Calculated properties

Compound & Symmetry & Functional & Remark & c$_{11}$ [GPa] & c$_{12}$ [GPa] & c$_{44}$ [GPa] \\
\hline
TaGe & F-43m & MACE-MPA-0 (machine-learned potential) & doubtful: the cell is unstable against strain in DFT & 81.39 & 73.50 & -26.12 \\